DFT results

In₃Al₅P₆Sb₂ [Cm], neutral Cuᵢ, 48-atom cell by mBEEF (remark: doubtful: a label or description may not fit the structure that was computed) → average DOS within approximately ±0.4 eV of the Fermi level 0.063 states/eV per atom
Fe₇InCN [F-43m] by BEEF-vdW → average DOS within approximately ±0.4 eV of the Fermi level 1.084 states/eV per atom, spin polarization ratio near the Fermi energy -53.81 %, maximum zone-centre phonon frequency ω_max of the modelled cell 633.0 cm-1, largest on-site spin moment 3.038 μB, alloy formation enthalpy from the Fm-3m parent compounds Fe₇InN₂ and Fe₇InC₂ 0.949 meV per atom
ZrAlMoN₃ [I4mm], S_N (next to 4 Al, 1 Mo and 1 Zr), 16.7% S by r²SCAN → unit-cell parameter a 3.145 Å, cell length c 13.52 Å, average distance from the dopant site to its 6 nearest neighbors 2.317 Å, lattice volume change on a per-atom basis 8.564 %
Zr₃O [R-3c], Bi_Zr, 1 in 24 by r²SCAN → average DOS within approximately ±0.4 eV of the Fermi level 0.597 states/eV per atom